Relaxed structures from a DFT study of the reaction O-Hf(NEtMe)3* + H2O → O-Hf(NEtMe)2(OH)* + HNEtMe (co-reactant's ligand exchange; following O-H* + Hf(NEtMe)4 → O-Hf(NEtMe)3* + HNEtMe; the grafted Hf is bonded to two O of the surface) on amorphous InGaZnO4 with 6.9 OH per nm²

They can include metastable forms and reference structures, such as a clean host or a free molecule. Learned potentials proposed many of the starting structures, and made any amorphous part.

A slab (C9Ga12H39HfIn12N3O56Zn12), relaxed in r2SCAN+rVV10 with the first 49 atoms held:
144
Lattice="10.829 0 0 0.3179 10.7511 0 0 0 30" pbc="T T F"
H 6.159 1.301 6.038
H 9.985 6.903 6
O 6.706 1.677 6.732
H 1.832 8.44 6.737
O 10.09 6.826 6.95
O 8.868 9.608 7.05
H 6.772 5.285 7.134
O 2.513 8.651 7.381
H 3.297 10.146 7.561
Zn 3.717 7.121 7.902
Zn 6.086 3.032 8.03
O 6.423 4.947 7.963
O 2.601 5.678 8.016
In 7.698 0.346 8.124
Zn 0.766 6.134 8.088
Ga 9.493 8.29 8.071
O 3.888 10.652 8.162
O 5.386 7.717 8.442
O 4.489 2.702 9.114
O 0.259 7.92 9.051
O 1.716 3.176 9.243
Zn 1.709 9.127 9.236
Ga 4.83 9.322 9.173
O 7.258 2.042 9.269
In 2.622 1.39 9.402
H 9.552 5.044 9.396
O 10.501 5.272 9.447
O 8.415 7.617 9.45
O 6.345 10.305 9.376
In 3.377 4.463 9.578
In 6.727 6.307 9.645
O 9.246 10.39 9.787
O 0.994 0.127 9.881
O 3.435 8.628 10.243
In 5.629 1.426 10.6
O 8.09 4.944 10.619
O 4.987 5.459 10.582
Ga 10.218 0.599 10.681
O 9.913 2.411 10.734
Zn 8.079 2.971 10.749
In 10.23 7.105 10.838
In 7.68 9.351 10.783
In 0.573 3.853 10.89
O 3.678 0.929 11.12
O 2.184 5.177 11.183
Zn 4.381 7.154 11.381
O 6.286 7.765 11.385
O 6.467 2.804 11.964
Zn 2.419 8.978 11.968
O 0.559 8.515 11.875
O 6.574 0.067 11.976
O 1.535 2.343 12.111
O 10.39 5.542 12.202
Zn 5.663 4.552 12.278
Ga 8.673 4.983 12.432
O 9.972 0.34 12.53
O 8.762 8.319 12.48
Ga 2.885 1.195 12.88
O 3.322 7.327 12.912
Ga 7.1 7.555 13.052
Ga 10.293 9.337 13.104
O 8.917 3.32 13.201
O 7.178 5.728 13.224
In 2.335 5.425 13.265
O 3.035 10.111 13.332
In 10.762 2.18 13.461
In 6.526 1.239 13.612
O 4.289 4.615 13.661
O 4.441 1.654 13.895
O 6.025 8.423 14.231
Zn 4.108 8.633 14.162
O 1.625 1.354 14.49
O 0.974 4.066 14.462
O 1.21 6.623 14.665
Ga 4.712 3.243 14.799
O 10.773 9.565 14.869
O 6.602 2.911 14.988
Ga 8.397 3.375 15
O 7.755 10.727 15.046
H 1.687 7.32 15.148
H 6.201 5.774 15.153
Zn 1.877 10.303 15.226
O 9.707 2.114 15.432
O 9.084 5.002 15.547
Ga 0.181 5.338 15.636
Zn 9.224 0.303 15.723
Ga 6.933 9.197 15.653
O 2.947 8.696 15.762
O 8.26 7.946 15.963
In 1.506 2.616 16.141
O 6.286 5.752 16.118
O 3.578 3.301 16.276
Zn 10.171 8.401 16.345
Ga 8.027 6.207 16.525
H 3.515 8.918 16.516
H 3.556 4.242 16.604
H 3.32 6.627 16.584
H 4.732 5.971 16.693
O 5.657 9.438 16.927
O 1.433 0.685 17.019
O 3.783 5.87 16.966
O 10.583 6.679 16.975
O 0.668 4.224 17.19
H 5.589 10.36 17.192
H 6.907 3.648 17.264
O 10.003 10.101 17.378
H 0.643 0.434 17.519
H 9.386 10.146 18.113
H 8.387 3.189 18.166
C 7.364 3.567 18.251
N 8.315 5.877 18.444
H 2.619 7.875 18.38
Hf 10.564 5.342 18.597
H 6.786 2.826 18.808
H 8.845 7.899 18.82
H 0.49 2.227 18.862
H 6.325 5.327 18.911
H 11.002 8.298 18.949
H 2.243 9.514 18.944
C 7.333 4.897 18.979
H 7.114 7.568 18.989
C 8.117 7.16 19.162
C 2.284 8.462 19.237
H 9.004 1.371 19.413
C 0.91 7.974 19.689
C 10.877 2.383 19.849
N 10.383 3.746 19.913
N 0.798 6.529 19.865
H 10.303 0.306 19.986
H 7.548 4.752 20.042
H 3.033 8.362 20.024
C 9.841 1.289 20.11
H 8.251 7.02 20.24
H 0.867 2.255 20.578
H 0.638 8.474 20.635
H 2.742 6.185 20.653
C 1.685 6.047 20.911
H 9.443 1.34 21.125
H 1.526 4.983 21.079
C 9.849 4.062 21.226
H 9.669 5.139 21.322
H 8.899 3.552 21.442
H 1.504 6.579 21.858
H 10.553 3.784 22.026

A slab (C9Ga12H39HfIn12N3O56Zn12), relaxed in r2SCAN+rVV10 with the first 49 atoms held:
144
Lattice="10.829 0 0 0.3179 10.7511 0 0 0 30" pbc="T T F"
H 6.159 1.301 6.038
H 9.985 6.903 6
O 6.706 1.677 6.732
H 1.832 8.44 6.737
O 10.09 6.826 6.95
O 8.868 9.608 7.05
H 6.772 5.285 7.134
O 2.513 8.651 7.381
H 3.297 10.146 7.561
Zn 3.717 7.121 7.902
Zn 6.086 3.032 8.03
O 6.423 4.947 7.963
O 2.601 5.678 8.016
In 7.698 0.346 8.124
Zn 0.766 6.134 8.088
Ga 9.493 8.29 8.071
O 3.888 10.652 8.162
O 5.386 7.717 8.442
O 4.489 2.702 9.114
O 0.259 7.92 9.051
O 1.716 3.176 9.243
Zn 1.709 9.127 9.236
Ga 4.83 9.322 9.173
O 7.258 2.042 9.269
In 2.622 1.39 9.402
H 9.552 5.044 9.396
O 10.501 5.272 9.447
O 8.415 7.617 9.45
O 6.345 10.305 9.376
In 3.377 4.463 9.578
In 6.727 6.307 9.645
O 9.246 10.39 9.787
O 0.994 0.127 9.881
O 3.435 8.628 10.243
In 5.629 1.426 10.6
O 8.09 4.944 10.619
O 4.987 5.459 10.582
Ga 10.218 0.599 10.681
O 9.913 2.411 10.734
Zn 8.079 2.971 10.749
In 10.23 7.105 10.838
In 7.68 9.351 10.783
In 0.573 3.853 10.89
O 3.678 0.929 11.12
O 2.184 5.177 11.183
Zn 4.381 7.154 11.381
O 6.286 7.765 11.385
O 6.467 2.804 11.964
Zn 2.419 8.978 11.968
O 0.56 8.513 11.875
O 6.577 0.068 11.978
O 1.531 2.342 12.109
O 10.391 5.544 12.202
Zn 5.667 4.551 12.278
Ga 8.674 4.987 12.432
O 9.971 0.338 12.529
O 8.762 8.319 12.476
Ga 2.882 1.198 12.875
O 3.323 7.33 12.915
Ga 7.1 7.559 13.054
Ga 10.291 9.335 13.1
O 8.921 3.324 13.196
O 7.181 5.732 13.229
In 2.338 5.426 13.262
O 3.03 10.115 13.328
In 10.761 2.177 13.463
In 6.509 1.221 13.627
O 4.293 4.623 13.664
O 4.433 1.661 13.892
O 6.023 8.438 14.222
Zn 4.109 8.646 14.157
O 1.629 1.359 14.488
O 0.982 4.062 14.461
O 1.211 6.622 14.664
Ga 4.713 3.246 14.797
O 10.766 9.569 14.865
O 6.599 2.915 14.978
Ga 8.395 3.365 14.991
H 1.681 7.324 15.145
O 7.707 10.712 15.086
H 6.236 5.79 15.174
Zn 1.856 10.309 15.215
O 9.691 2.093 15.419
O 9.099 4.98 15.549
Ga 0.191 5.328 15.635
Zn 9.189 0.291 15.731
Ga 6.936 9.156 15.678
O 2.943 8.716 15.758
O 8.296 7.918 15.916
In 1.523 2.611 16.143
O 6.315 5.783 16.14
O 3.583 3.32 16.276
Zn 10.188 8.396 16.337
Ga 8.076 6.198 16.533
H 3.363 6.646 16.527
H 3.475 8.981 16.524
H 3.562 4.257 16.607
H 4.766 5.969 16.672
O 1.401 0.681 17.012
O 3.819 5.917 16.969
O 10.587 6.669 16.974
O 5.726 9.281 17.031
O 0.692 4.221 17.189
H 6.947 3.644 17.258
H 5.582 8.405 17.405
O 9.981 10.086 17.379
H 0.605 0.444 17.51
H 9.346 10.118 18.1
H 8.426 3.178 18.157
C 7.403 3.554 18.245
H 2.68 7.852 18.372
N 8.35 5.863 18.455
Hf 10.602 5.335 18.604
H 6.824 2.806 18.79
H 8.877 7.885 18.834
H 0.589 2.241 18.9
H 6.361 5.306 18.92
H 11.06 8.298 18.91
H 2.306 9.505 18.903
C 7.371 4.878 18.984
H 7.156 7.539 19.063
C 8.168 7.135 19.191
C 2.341 8.458 19.214
H 9.092 1.372 19.382
C 0.96 7.98 19.66
C 0.116 2.391 19.873
N 10.438 3.749 19.928
N 0.842 6.537 19.853
H 10.38 0.309 19.979
H 7.586 4.725 20.046
H 3.08 8.369 20.011
C 9.911 1.289 20.1
H 8.335 6.988 20.264
H 0.915 2.268 20.626
H 2.783 6.187 20.647
H 0.683 8.492 20.597
C 1.724 6.068 20.909
H 9.486 1.331 21.105
H 1.553 5.009 21.101
C 9.89 4.065 21.236
H 9.699 5.141 21.327
H 8.945 3.547 21.448
H 1.551 6.623 21.843
H 10.593 3.799 22.042

A slab (C9Ga12H39HfIn12N3O56Zn12), relaxed in r2SCAN+rVV10 with the first 49 atoms held:
144
Lattice="10.829 0 0 0.3179 10.7511 0 0 0 30" pbc="T T F"
H 6.159 1.301 6.038
H 9.985 6.903 6
O 6.706 1.677 6.732
H 1.832 8.44 6.737
O 10.09 6.826 6.95
O 8.868 9.608 7.05
H 6.772 5.285 7.134
O 2.513 8.651 7.381
H 3.297 10.146 7.561
Zn 3.717 7.121 7.902
Zn 6.086 3.032 8.03
O 6.423 4.947 7.963
O 2.601 5.678 8.016
In 7.698 0.346 8.124
Zn 0.766 6.134 8.088
Ga 9.493 8.29 8.071
O 3.888 10.652 8.162
O 5.386 7.717 8.442
O 4.489 2.702 9.114
O 0.259 7.92 9.051
O 1.716 3.176 9.243
Zn 1.709 9.127 9.236
Ga 4.83 9.322 9.173
O 7.258 2.042 9.269
In 2.622 1.39 9.402
H 9.552 5.044 9.396
O 10.501 5.272 9.447
O 8.415 7.617 9.45
O 6.345 10.305 9.376
In 3.377 4.463 9.578
In 6.727 6.307 9.645
O 9.246 10.39 9.787
O 0.994 0.127 9.881
O 3.435 8.628 10.243
In 5.629 1.426 10.6
O 8.09 4.944 10.619
O 4.987 5.459 10.582
Ga 10.218 0.599 10.681
O 9.913 2.411 10.734
Zn 8.079 2.971 10.749
In 10.23 7.105 10.838
In 7.68 9.351 10.783
In 0.573 3.853 10.89
O 3.678 0.929 11.12
O 2.184 5.177 11.183
Zn 4.381 7.154 11.381
O 6.286 7.765 11.385
O 6.467 2.804 11.964
Zn 2.419 8.978 11.968
O 0.556 8.52 11.876
O 6.575 0.066 11.977
O 1.528 2.334 12.104
O 10.386 5.538 12.2
Zn 5.657 4.554 12.31
Ga 8.667 4.983 12.432
O 9.96 0.338 12.526
O 8.755 8.317 12.483
Ga 2.89 1.201 12.87
O 3.335 7.336 12.915
Ga 7.093 7.544 13.056
Ga 10.282 9.335 13.106
O 8.912 3.319 13.205
O 7.17 5.72 13.217
In 2.334 5.438 13.255
O 3.039 10.115 13.333
In 10.747 2.175 13.449
In 6.531 1.247 13.61
O 4.27 4.616 13.708
O 4.451 1.668 13.853
Zn 4.11 8.642 14.172
O 6.027 8.404 14.262
O 0.988 4.07 14.443
O 1.609 1.36 14.483
O 1.177 6.649 14.597
Ga 4.716 3.235 14.817
O 10.765 9.595 14.866
O 6.6 2.917 15.002
Ga 8.392 3.382 15.006
O 7.753 10.733 15.05
H 1.689 7.313 15.101
Zn 1.853 10.316 15.181
O 9.707 2.122 15.436
O 9.064 5.018 15.529
H 5.954 6.131 15.538
Ga 0.16 5.361 15.581
Ga 7.002 9.176 15.648
Zn 9.22 0.311 15.743
O 2.844 8.684 15.698
O 8.344 7.943 15.919
In 1.519 2.649 16.108
O 3.648 3.094 16.333
O 6.261 5.961 16.437
Zn 10.234 8.414 16.358
Ga 8.068 6.23 16.563
H 3.232 8.704 16.578
H 3.987 2.33 16.888
O 10.635 6.676 16.936
O 1.479 0.709 17.039
O 5.851 9.412 17.049
O 0.662 4.244 17.127
H 6.816 3.832 17.348
H 2.52 6.367 17.346
H 5.615 8.545 17.398
O 10.029 10.114 17.4
H 4.651 0.166 17.523
H 0.708 0.466 17.573
H 3.178 0.658 17.692
O 4.111 0.939 17.787
H 8.343 3.228 18.056
H 4.102 6.437 18.117
H 9.369 10.124 18.099
H 10.245 2.212 18.307
C 7.363 3.658 18.276
C 3.057 6.159 18.276
H 3.038 5.079 18.442
N 8.469 5.895 18.479
Hf 10.708 5.357 18.591
H 6.799 2.915 18.843
H 9.145 7.866 18.906
H 7.382 7.681 18.971
C 7.491 4.942 19.07
H 6.509 5.429 19.122
C 8.337 7.186 19.191
H 2.506 8.004 19.251
C 10.311 2.299 19.394
C 2.455 6.918 19.446
H 0.338 1.688 19.72
N 1.081 6.543 19.739
H 9.404 1.834 19.815
N 10.434 3.686 19.784
H 7.811 4.725 20.096
H 3.075 6.746 20.342
H 8.379 7.032 20.275
H 0.676 8.319 20.818
C 0.61 7.225 20.926
H 10.394 6.989 21.14
C 10.445 3.838 21.233
H 1.739 4.11 21.483
H 10.21 4.878 21.492
H 1.216 2.434 21.691
H 9.635 3.236 21.677
H 1.193 6.945 21.817
C 0.947 3.474 21.885
H 0.903 3.612 22.968

A slab (C9Ga12H39HfIn12N3O56Zn12), relaxed in r2SCAN+rVV10 with the first 49 atoms held:
144
Lattice="10.829 0 0 0.3179 10.7511 0 0 0 30" pbc="T T F"
H 6.159 1.301 6.038
H 9.985 6.903 6
O 6.706 1.677 6.732
H 1.832 8.44 6.737
O 10.09 6.826 6.95
O 8.868 9.608 7.05
H 6.772 5.285 7.134
O 2.513 8.651 7.381
H 3.297 10.146 7.561
Zn 3.717 7.121 7.902
Zn 6.086 3.032 8.03
O 6.423 4.947 7.963
O 2.601 5.678 8.016
In 7.698 0.346 8.124
Zn 0.766 6.134 8.088
Ga 9.493 8.29 8.071
O 3.888 10.652 8.162
O 5.386 7.717 8.442
O 4.489 2.702 9.114
O 0.259 7.92 9.051
O 1.716 3.176 9.243
Zn 1.709 9.127 9.236
Ga 4.83 9.322 9.173
O 7.258 2.042 9.269
In 2.622 1.39 9.402
H 9.552 5.044 9.396
O 10.501 5.272 9.447
O 8.415 7.617 9.45
O 6.345 10.305 9.376
In 3.377 4.463 9.578
In 6.727 6.307 9.645
O 9.246 10.39 9.787
O 0.994 0.127 9.881
O 3.435 8.628 10.243
In 5.629 1.426 10.6
O 8.09 4.944 10.619
O 4.987 5.459 10.582
Ga 10.218 0.599 10.681
O 9.913 2.411 10.734
Zn 8.079 2.971 10.749
In 10.23 7.105 10.838
In 7.68 9.351 10.783
In 0.573 3.853 10.89
O 3.678 0.929 11.12
O 2.184 5.177 11.183
Zn 4.381 7.154 11.381
O 6.286 7.765 11.385
O 6.467 2.804 11.964
Zn 2.419 8.978 11.968
O 0.554 8.52 11.878
O 6.565 0.061 11.979
O 1.527 2.335 12.116
O 10.392 5.541 12.202
Zn 5.665 4.558 12.299
Ga 8.672 4.986 12.429
O 9.955 0.335 12.526
O 8.753 8.315 12.487
Ga 2.888 1.205 12.872
O 3.325 7.34 12.908
Ga 7.089 7.545 13.06
Ga 10.279 9.332 13.108
O 8.911 3.32 13.199
O 7.175 5.72 13.206
In 2.33 5.445 13.254
O 3.032 10.123 13.331
In 10.735 2.169 13.446
In 6.511 1.23 13.617
O 4.271 4.628 13.69
O 4.435 1.684 13.873
Zn 4.101 8.632 14.178
O 6.013 8.377 14.268
O 0.974 4.081 14.44
O 1.579 1.347 14.503
O 1.197 6.654 14.622
Ga 4.737 3.27 14.81
O 10.754 9.584 14.873
O 6.603 2.893 15.002
Ga 8.385 3.39 14.997
H 1.707 7.307 15.141
O 7.731 10.71 15.055
Zn 1.864 10.295 15.172
O 9.696 2.123 15.439
O 9.062 5.025 15.517
H 5.887 6.127 15.515
Ga 10.977 5.378 15.581
Zn 9.197 0.308 15.728
O 2.879 8.708 15.728
Ga 6.909 9.188 15.693
O 8.249 7.947 15.997
In 1.489 2.674 16.093
O 3.62 3.176 16.307
O 6.249 5.716 16.309
Zn 10.161 8.419 16.365
Ga 7.994 6.199 16.535
H 3.417 8.788 16.528
O 10.602 6.69 16.935
H 3.969 2.526 16.957
O 5.652 9.347 16.983
O 1.544 0.764 17.096
O 0.642 4.262 17.131
H 5.412 10.255 17.222
H 6.792 3.744 17.351
H 2.458 6.434 17.383
O 10.033 10.134 17.397
H 0.765 0.499 17.606
H 3.06 0.791 17.762
O 4.019 1.019 17.936
H 8.351 3.215 18.039
H 9.389 10.16 18.109
H 4.02 6.66 18.158
H 10.23 2.244 18.31
C 7.358 3.606 18.272
C 3.003 6.294 18.32
H 3.063 5.221 18.521
N 8.403 5.872 18.456
Hf 10.651 5.375 18.581
H 4.106 1.081 18.891
H 6.844 2.844 18.862
H 7.256 7.637 18.881
H 9.016 7.867 18.871
C 7.445 4.904 19.051
H 6.45 5.367 19.087
C 8.215 7.173 19.144
H 2.317 8.12 19.233
C 10.302 2.321 19.398
C 2.333 7.039 19.461
H 0.326 1.7 19.711
N 0.982 6.582 19.742
H 9.396 1.854 19.821
N 10.44 3.702 19.805
H 7.763 4.708 20.083
H 8.232 7.035 20.231
H 2.946 6.933 20.372
H 0.442 8.333 20.804
C 0.445 7.237 20.913
H 10.24 6.933 21.106
C 10.577 3.809 21.252
H 1.857 4.234 21.325
H 1.481 2.51 21.469
H 10.303 4.819 21.576
H 9.858 3.135 21.746
C 1.159 3.513 21.756
H 1.023 6.997 21.819
H 1.212 3.581 22.846

A slab (C9Ga12H37HfIn12N3O55Zn12), relaxed in r2SCAN+rVV10 with the first 49 atoms held:
141
Lattice="10.829 0 0 0.3179 10.7511 0 0 0 30" pbc="T T F"
H 6.159 1.301 6.038
H 9.985 6.903 6
O 6.706 1.677 6.732
H 1.832 8.44 6.737
O 10.09 6.826 6.95
O 8.868 9.608 7.05
H 6.772 5.285 7.134
O 2.513 8.651 7.381
H 3.297 10.146 7.561
Zn 3.717 7.121 7.902
Zn 6.086 3.032 8.03
O 6.423 4.947 7.963
O 2.601 5.678 8.016
In 7.698 0.346 8.124
Zn 0.766 6.134 8.088
Ga 9.493 8.29 8.071
O 3.888 10.652 8.162
O 5.386 7.717 8.442
O 4.489 2.702 9.114
O 0.259 7.92 9.051
O 1.716 3.176 9.243
Zn 1.709 9.127 9.236
Ga 4.83 9.322 9.173
O 7.258 2.042 9.269
In 2.622 1.39 9.402
H 9.552 5.044 9.396
O 10.501 5.272 9.447
O 8.415 7.617 9.45
O 6.345 10.305 9.376
In 3.377 4.463 9.578
In 6.727 6.307 9.645
O 9.246 10.39 9.787
O 0.994 0.127 9.881
O 3.435 8.628 10.243
In 5.629 1.426 10.6
O 8.09 4.944 10.619
O 4.987 5.459 10.582
Ga 10.218 0.599 10.681
O 9.913 2.411 10.734
Zn 8.079 2.971 10.749
In 10.23 7.105 10.838
In 7.68 9.351 10.783
In 0.573 3.853 10.89
O 3.678 0.929 11.12
O 2.184 5.177 11.183
Zn 4.381 7.154 11.381
O 6.286 7.765 11.385
O 6.467 2.804 11.964
Zn 2.419 8.978 11.968
O 0.555 8.515 11.877
O 6.565 0.062 11.975
O 1.537 2.348 12.117
O 10.397 5.542 12.203
Zn 5.671 4.562 12.287
Ga 8.679 4.982 12.429
O 9.967 0.338 12.529
O 8.755 8.316 12.48
Ga 2.891 1.201 12.882
O 3.314 7.329 12.903
Ga 7.095 7.543 13.056
Ga 10.282 9.333 13.103
O 8.923 3.32 13.206
O 7.187 5.719 13.216
In 2.325 5.432 13.264
O 3.038 10.121 13.322
In 10.758 2.173 13.454
In 6.519 1.229 13.612
O 4.289 4.636 13.679
O 4.441 1.682 13.894
Zn 4.092 8.636 14.163
O 6.003 8.375 14.251
O 1.621 1.351 14.496
O 0.953 4.062 14.476
O 1.244 6.613 14.699
Ga 4.755 3.27 14.798
O 10.743 9.554 14.871
O 6.619 2.882 14.999
Ga 8.406 3.37 15.004
O 7.746 10.693 15.026
H 1.75 7.291 15.192
Zn 1.846 10.305 15.23
O 9.713 2.101 15.438
H 5.871 6.001 15.389
O 9.074 4.985 15.593
Zn 9.206 0.291 15.719
Ga 0.181 5.35 15.653
O 2.886 8.703 15.712
Ga 6.926 9.172 15.657
O 8.22 7.876 15.938
In 1.447 2.609 16.139
O 6.176 5.642 16.232
O 3.6 3.231 16.283
Zn 10.125 8.366 16.327
Ga 7.914 6.15 16.513
H 3.392 8.797 16.53
H 3.718 4.008 16.844
O 1.376 0.687 17.029
O 10.606 6.679 16.998
O 5.705 9.415 16.977
O 0.703 4.239 17.209
H 5.581 10.348 17.179
H 6.892 3.601 17.308
O 9.931 10.06 17.371
H 0.588 0.441 17.535
H 2.435 7.69 18.1
H 9.291 10.096 18.086
H 8.364 3.164 18.231
C 7.34 3.543 18.301
N 8.284 5.859 18.439
Hf 10.529 5.336 18.596
H 2.345 9.346 18.73
H 8.823 7.883 18.785
H 0.636 2.26 18.92
H 6.761 2.813 18.872
H 6.3 5.318 18.915
H 7.088 7.568 18.942
C 7.306 4.89 18.998
C 2.303 8.289 19.004
H 10.997 8.311 18.971
C 8.087 7.155 19.133
H 9.15 1.317 19.32
C 0.956 7.945 19.634
H 3.138 8.085 19.677
H 10.451 0.29 19.947
C 0.12 2.393 19.873
N 10.388 3.728 19.905
N 0.755 6.519 19.879
C 9.949 1.254 20.063
H 7.518 4.77 20.066
H 8.209 7.034 20.214
H 0.838 8.492 20.584
H 0.894 2.3 20.657
H 2.666 6.175 20.749
C 1.598 6.048 20.966
H 9.493 1.274 21.054
H 1.428 4.988 21.146
C 9.787 4.025 21.194
H 9.554 5.094 21.278
H 8.854 3.473 21.375
H 1.388 6.596 21.896
H 10.471 3.784 22.023

A slab (C6Ga12H30HfIn12N2O56Zn12), relaxed in r2SCAN+rVV10 with the first 49 atoms held:
131
Lattice="10.829 0 0 0.3179 10.7511 0 0 0 30" pbc="T T F"
H 6.159 1.301 6.038
H 9.985 6.903 6
O 6.706 1.677 6.732
H 1.832 8.44 6.737
O 10.09 6.826 6.95
O 8.868 9.608 7.05
H 6.772 5.285 7.134
O 2.513 8.651 7.381
H 3.297 10.146 7.561
Zn 3.717 7.121 7.902
Zn 6.086 3.032 8.03
O 6.423 4.947 7.963
O 2.601 5.678 8.016
In 7.698 0.346 8.124
Zn 0.766 6.134 8.088
Ga 9.493 8.29 8.071
O 3.888 10.652 8.162
O 5.386 7.717 8.442
O 4.489 2.702 9.114
O 0.259 7.92 9.051
O 1.716 3.176 9.243
Zn 1.709 9.127 9.236
Ga 4.83 9.322 9.173
O 7.258 2.042 9.269
In 2.622 1.39 9.402
H 9.552 5.044 9.396
O 10.501 5.272 9.447
O 8.415 7.617 9.45
O 6.345 10.305 9.376
In 3.377 4.463 9.578
In 6.727 6.307 9.645
O 9.246 10.39 9.787
O 0.994 0.127 9.881
O 3.435 8.628 10.243
In 5.629 1.426 10.6
O 8.09 4.944 10.619
O 4.987 5.459 10.582
Ga 10.218 0.599 10.681
O 9.913 2.411 10.734
Zn 8.079 2.971 10.749
In 10.23 7.105 10.838
In 7.68 9.351 10.783
In 0.573 3.853 10.89
O 3.678 0.929 11.12
O 2.184 5.177 11.183
Zn 4.381 7.154 11.381
O 6.286 7.765 11.385
O 6.467 2.804 11.964
Zn 2.419 8.978 11.968
O 0.553 8.507 11.886
O 6.559 0.063 11.966
O 1.526 2.361 12.15
O 10.386 5.552 12.197
Zn 5.718 4.56 12.255
O 9.975 0.35 12.534
Ga 8.681 4.978 12.45
O 8.746 8.327 12.468
Ga 2.881 1.219 12.89
O 3.277 7.336 12.888
Ga 7.097 7.552 13.069
Ga 10.262 9.345 13.082
O 7.203 5.733 13.242
O 8.93 3.375 13.333
In 2.445 5.384 13.268
O 2.966 10.142 13.33
In 10.742 2.204 13.481
In 6.458 1.192 13.619
O 4.353 4.572 13.614
O 4.401 1.691 13.917
Zn 4.05 8.671 14.128
O 5.938 8.45 14.156
O 0.982 4.205 14.402
O 1.568 1.34 14.532
Ga 4.78 3.294 14.856
O 10.721 9.424 14.864
O 7.769 10.633 14.975
O 6.586 2.749 15.052
Ga 8.363 3.256 15.123
H 5.35 5.857 15.142
Zn 1.789 10.244 15.216
O 2.362 6.229 15.336
O 9.725 2.007 15.454
H 2.533 7.168 15.599
Ga 6.879 9.161 15.587
Zn 9.225 0.197 15.722
O 8.012 7.686 15.715
Ga 0.809 5.39 15.821
O 2.995 8.774 15.777
O 5.702 5.444 15.942
In 1.429 2.478 16.219
O 8.637 4.7 16.151
Zn 9.904 8.174 16.207
O 3.546 3.221 16.278
Ga 7.38 6.056 16.38
H 3.589 8.98 16.514
H 3.604 4.052 16.771
O 10.539 6.499 16.779
O 1.345 0.545 17.041
O 5.704 9.405 16.951
O 0.717 4.112 17.199
H 5.663 10.327 17.224
O 9.702 9.825 17.32
H 0.685 0.292 17.696
H 8.973 9.827 17.946
Hf 9.787 4.933 18.074
H 4.959 6.132 18.209
N 7.73 6.037 18.299
H 6.66 4.242 18.411
H 8.734 7.854 18.633
H 9.108 2.272 18.659
H 2.219 6.432 18.729
O 9.206 3.215 18.768
H 6.974 7.976 18.823
H 10.947 7.701 18.939
C 6.74 5.168 18.988
C 7.844 7.332 18.987
C 5.359 5.786 19.165
H 4.674 5.039 19.572
C 1.96 6.912 19.676
H 2.465 7.881 19.717
N 10.556 5.809 19.752
C 0.446 7.078 19.776
H 5.371 6.627 19.859
H 7.149 4.889 19.968
H 7.978 7.171 20.062
H 2.351 6.294 20.486
H 11.02 7.628 20.696
H 9.995 4.233 21.021
C 10.51 5.192 21.067
H 0.685 5.008 21.474
H 9.981 5.832 21.791
